Computed values

When TiSi4C5 (Imm2) is calculated with LDA, the volume per atom is 11 Å³ per atom.